Calculated properties

Formula  Space group  Functional  Volume [Å³/atom]
monoclinic BiPTa2O4S4  Cm  PBEsol  19